DFT results

bare a-InGaZnO₄ surface, surface Zn atom (bonded to 3 O, and to O of the adsorbate; 1.5 Å below the adsorbate-free surface's top heavy atom) beside intact adsorbed CO2, adsorption density 0.86 nm⁻² / PBEsol ΔSCF on r2SCAN+rVV10 geometries (remark: its lab check passed, but had no case like this; one small patch, and a learned potential made the glass; a bond of the surface opens) / Zn 2p3/2 CLS relative to the substrate component: 0.34 eV